crystal  case  theory  remark  core-level C 1s binding-energy shift (relative to C bonded to 3 H and C in gaseous B(OEt)3) [eV]  initial-state part of the C 1s shift (relative to C bonded to 3 H and C in gaseous B(OEt)3) [eV]  final-state (screening) part of the C 1s shift (relative to C bonded to 3 H and C in gaseous B(OEt)3) [eV]
α-cristobalite SiO2(101) with 4.9 single silanols per nm²  C atom (in a molecule with no bond to the surface; bonded to 3 H and C; one of 3 alike) of intact adsorbed B(OEt)3, coverage 0.61 per nm²  r2SCAN ΔSCF on r2SCAN+rVV10 geometries  not checked against measurements  0.21  0.87  -0.66